Simulation summary

Compound & System & Method & Remark & Enthalpy of mixing from the two-dimensional end members TiSSe and ZrSSe of the same structure type [meV per atom] \\
\hline
ZrTi$_3$S$_4$Se$_4$ & two-dimensional crystal & r²SCAN & doubtful: it includes the strain energy of another functional's geometry & 19.72 \\
Zr$_3$TiS$_4$Se$_4$ & two-dimensional crystal & HSE03 & doubtful: it includes the strain energy of another functional's geometry & 14.01 \\
ZrTiS$_2$Se$_2$ & two-dimensional crystal & GFN1-xTB (tight binding) & doubtful: the cell and its end members may not have kept one structure & -39.26 \\